{"formula": "RbHgBr3", "sg": "C2/m", "xc": "PBEsol", "ΔH_f [eV/atom]": -1.11}
{"formula": "TaSnS4", "sg": "C2/m", "case": "sheet, 1 layer", "xc": "rev-vdW-DF2", "calculated E_gap [eV]": 0.00}